An O atom (neighbours Ga at 1.88 Å (which has 4 O), In at 2.06 Å (5 O), In at 2.10 Å (5 O); 2.52 Å from the defect) at an O vacancy holding one H (charge -1; as H on metal; the missing O was bonded to 1 In, 1 Ga and 1 Zn; nearest metals In at 1.9 Å, Ga at 2.1 Å, Zn at 2.1 Å, Ga at 2.8 Å and Ga at 3.2 Å) in amorphous-phase InGaZnO4 was studied in HSE06 ΔSCF on r2SCAN geometries (remark: not checked against measurements; a learned potential made the glass; it may ionize in a larger cell; metals trap two of the electrons, and in HSE06 such forms are almost never as stable as charge +1; without the cell's charged background, about 0.2 eV higher per unit of positive charge), where its O 1s core-level binding energy shift relative to the O average in the defect-free film equals 0.02 eV.